Q: What does r2SCAN with HSE06 band edges give for a F atom occupying a Se lattice site in orthorhombic Mg2ZnSeS2 (No. 36)?
A: The PL FWHM (300 K, hole capture, initial charge 0) is 0.62 eV.